At the r2SCAN level, RuI$_{2}$Cl$_{2}$ (space group Cmmm) shows a mean spins with what they induce (Ru) of 0.77 μB.

At the r2SCAN level, GaZn$_{2}$CoLa (space group P4/mmm) shows a mean spins with what they induce (Co) of 0.87 μB.

At the r2SCAN level, Cr$_{2}$Ti$_{3}$Si$_{3}$ (space group P6$_{3}$/mcm) (remark: With all its spins parallel, the crystal lies 21 meV per spin above this order in r2SCAN, which is far less than in the model. So its spins don't follow the model, and none of these values can be relied on) shows a mean spins with what they induce (Cr) of 0.90 μB.

According to r2SCAN, YRuF6 (space group R-3) has a mean spins with what they induce (Ru) of 1 μB.

At the r2SCAN level, Fe$_{2}$Ba$_{2}$P$_{2}$N (space group C2/m) shows a mean spins with what they induce (Fe) of 3.32 μB.

At the r2SCAN+rVV10 level, Al$_{2}$InBr$_{8}$ (space group C2/m) shows a mean spins with what they induce (In) of 1 μB.

According to r2SCAN, GaHfCo$_{2}$ (space group P4/mmm) has a mean spins with what they induce (Co) of 0.52 μB.

According to r2SCAN, Co$_{3}$Y$_{2}$Si (space group P6$_{3}$/mmc) has a mean spins with what they induce (Co) of 1.17 μB.

According to r2SCAN+U, W$_{2}$Mg$_{4}$O$_{9}$ (space group C2/c) has a mean spins with what they induce (W) of 1 μB.

According to r2SCAN, CrNaK$_{2}$H$_{6}$ (space group Fm-3m) has a mean spins with what they induce (Cr) of 3 μB.

At the r2SCAN+U level, VSrO$_{3}$ (space group P-1) shows a mean spins with what they induce (V) of 1 μB.

At the r2SCAN level, VTe$_{2}$ (space group C2/m) shows a mean spins with what they induce (V) of 1.41 μB.

At the r2SCAN level, ZnNiV (space group Pmmn) (remark: With all its spins parallel, the crystal lies 2.3 meV per spin above this order in r2SCAN, which is far less than in the model. So its spins don't follow the model, and none of these values can be relied on) shows a mean spins with what they induce (V) of 0.62 μB.

According to r2SCAN, V6FeCo (space group P4/mmm) has a mean spins with what they induce (Fe) of 1.56 μB and a mean spins with what they induce (Co) of 0.49 μB.

According to r2SCAN+U, B4 Cu1 Er2 O10 (space group P21/c, No. 14) has a mean spins with what they induce (Cu) of 1 μB.

At the r2SCAN level, AuFeO$_{4}$ (space group I4$_{1}$md) shows a mean spins with what they induce (Fe) of 4.59 μB.

At the r2SCAN+U+rVV10 level, MoTlNaBr$_{6}$ (space group P-31c) shows a mean spins with what they induce (Mo) of 2 μB.

According to r2SCAN, Lu2Ru2O7 (space group Fd-3m) has a mean spins with what they induce (Ru) of 1.87 μB.

At the r2SCAN+U level, Eu$_{2}$SrAsCl$_{3}$ (space group P4/mmm) shows a mean spins with what they induce (Eu) of 6.97 μB.

At the r2SCAN level, 2H-MnBaO$_{3}$ (space group P6$_{3}$/mmc) shows a mean spins with what they induce (Mn) of 2.82 μB.

At the r2SCAN+U level, ordered K$_{0.25}$Li$_{0.75}$MnF$_{3}$ (space group Im-3) shows a mean spins with what they induce (Mn) of 5 μB.

At the r2SCAN level, NiTeF$_{2}$ (space group R-3m) shows a mean spins with what they induce (Ni) of 1.99 μB.

At the r2SCAN level, SrCa3IrO6 (space group C2) shows a mean spins with what they induce (Ir) of 1 μB.

According to r2SCAN, MnZr$_{4}$N$_{2}$ (space group Cmcm) has a mean spins with what they induce (Mn) of 2.3 μB.

According to r2SCAN+rVV10, C$_{2}$H$_{7}$CuNO$_{6}$P$_{2}$ (space group P2$_{1}$/c) has a mean spins with what they induce (Cu) of 1 μB.

At the r2SCAN level, Pr2CuO4 (space group Cmce) shows a mean spins with what they induce (Cu) of 0.65 μB.

According to r2SCAN, BiSrBa$_{2}$O$_{6}$ (space group R-3) has a mean spins with what they induce (O) of 0.17 μB.

According to r2SCAN, Cu$_{3}$Li$_{4}$RbCl$_{12}$ (space group Im-3) has a mean spins with what they induce (Cu) of 0.66 μB.

According to r2SCAN, Cu$_{2}$Nb$_{3}$Ti$_{2}$ (space group C2/m) has a mean spins with what they induce (Ti) of 0.89 μB.

At the r2SCAN level, PdSrRbF$_{6}$ (space group Imma) shows a mean spins with what they induce (Pd) of 1 μB.

At the r2SCAN level, Gd$_{2}$CaO$_{4}$ (space group Cmcm) shows a mean spins with what they induce (Gd) of 7 μB.

At the r2SCAN level, wurtzite CoO (space group P6$_{3}$mc) shows a mean spins with what they induce (Co) of 2.83 μB.